With r²SCAN+SOC, we obtain for AlCoIrMg (space group F-43m) a mean density of states in a window of roughly ±0.2 eV centred on E_F of 0.373 states/eV per atom.

With r2SCAN meta-GGA, we obtain for Ni4Pd4Rh(110) surface (space group I4/mmm) (slab thickness = 11.2 Å) a mean density of states in a window of roughly ±0.2 eV centred on E_F of 1.004 states/eV per atom, a spin polarization ratio near the Fermi energy of -64.92 % and a maximum local spin moment of 1.090 μ_B.

Calculations on RuTa4(110) surface (space group I4/m) (slab thickness = 15.3 Å) with HSE06 hybrid DFT yield a mean density of states in a window of roughly ±0.2 eV centred on E_F of 0.701 states/eV per atom.

With r2SCAN meta-GGA, we obtain for CrIrTiZn(110) surface (space group F-43m) (slab thickness = 10.7 Å) (remark: doubtful) a mean density of states in a window of roughly ±0.2 eV centred on E_F of 0.515 states/eV per atom, a spin polarization ratio near the Fermi energy of 11.91 % and a maximum local spin moment of 3.625 μ_B.

With vdW-DF2, we obtain for the (110) surface of BaPt2Sb2 (space group C2/m) (19.1 Å film) a mean density of states in a window of roughly ±0.2 eV centred on E_F of 0.525 states/eV per atom.

Calculations on Au3In5Sn (space group Imm2) with HSE06 hybrid DFT yield a mean density of states in a window of roughly ±0.2 eV centred on E_F of 0.300 states/eV per atom.

With r²SCAN+rVV10, we obtain for the (11-20) surface of La6Ag2Zn (space group P-3m1) (10.9 Å film) a mean density of states in a window of roughly ±0.2 eV centred on E_F of 1.125 states/eV per atom.

Calculations on a thin film exposing the (11-20) face of Al4Co2PtRu (t_film ≈ 8 Å, surface ∥ parent {110}_cubic, outermost Al → Si) with HSE06 hybrid DFT yield a mean density of states in a window of roughly ±0.2 eV centred on E_F of 0.219 states/eV per atom, a spin polarization ratio near the Fermi energy of 36.62 % and a maximum local spin moment of 1.709 μ_B.

Calculations on a thin film exposing the (0001) face of Ag3Ga2 (thickness ≈ 11 Å, Al substituted for the outermost Ga) with DFT (PBEsol) (remark: doubtful: the cells may differ in a second way, such as a distortion that only some of them made, so their differences needn't come from the stated change) yield a mean density of states in a window of roughly ±0.2 eV centred on E_F of 0.317 states/eV per atom.

With HSE06 hybrid DFT, we obtain for Au2Ga2SnSr(11-20) surface (space group P-3m1) (slab thickness = 9.0 Å) a mean density of states in a window of roughly ±0.2 eV centred on E_F of 0.347 states/eV per atom.

With DFT (PBEsol), we obtain for the (100) surface of Rb2NaHgF6 (space group I4/m) (6.1 Å film) a mean density of states in a window of roughly ±0.2 eV centred on E_F of 1.093 states/eV per atom.

Calculations on ScSnSr (space group P4/nmm) with DFT-LDA yield a mean density of states in a window of roughly ±0.2 eV centred on E_F of 1.474 states/eV per atom.